Computed values

[MACE-MPA-0 (machine-learned potential)] BaIrNiZn in R3m, No. 160: lowest optical-branch frequency at the BZ center (negative for an imaginary mode) = 45.58 cm⁻¹
[HSE06] Zn3SSe2 in Cc, No. 9, (010) surface plane, d_slab = 17.6 Å: computed minimum direct band gap = 2.805 eV
[r2SCAN] Ti4NiGe3 in I4/mcm, (100) surface, 9.7 Å film (remark: doubtful): E_surf = 2.10 J/m²
[vdW-DF2] TiCu4ZnAl2 in P4/mmm, No. 123, point defect Al_{Zn}^{×}, 32-atom simulation cell, with respect to the elemental phases (remark: doubtful: it includes the strain energy of another functional's geometry): formation enthalpy = -0.39 eV
[PBEsol] RuCoCu2Al6 in P3m1: DOS within ~0.4 eV of E_F = 0.392 states/eV per atom
[HSE06] scheelite-type yttrium orthovanadate, point defect Cu_{V}, 1 of 4 replaced: computed highest occupied to lowest unoccupied eigenvalue gap = 1.232 eV, net μ_spin per cell = 4 μ_B, maximum atom-resolved spin moment = 0.876 μ_B
[r2SCAN] NbRu3Ge2 in P4/mmm, (101) surface, 11.4 Å film: DOS within ~0.2 eV of E_F = 0.518 states/eV per atom
[r2SCAN] Cu2HgSiSeTe3 in Cm, No. 8, point defect In_{Hg}, 1 of 4 replaced: lattice parameter along the a axis = 8.682 Å, unit-cell edge length b = 8.612 Å, c = 7.150 Å, average distance from the impurity site to the 4 nearest atoms = 2.870 Å, change in cell volume per atom = 0.890 %
[HSE06] ScPdGa in Pnma, No. 62, (001) surface plane, d_slab = 7.5 Å: DOS within ~0.2 eV of E_F = 0.538 states/eV per atom
[rev-vdW-DF2] Te4O9 in R-3, Pd substituting for Te (6-fold site), 1 in 8: computed widest DOS gap near the Fermi level E_F = 1.492 eV, computed highest occupied to lowest unoccupied eigenvalue gap = 0.000 eV
[r2SCAN] SrIr2Si2 in P4/nmm, (100) surface, 4.1 Å film: E_surf = 1.35 J/m²
[WC] Ta2W3C5 in P-6m2, Nb substituting for Ta, 25% Nb: DOS within ~0.4 eV of E_F = 0.423 states/eV per atom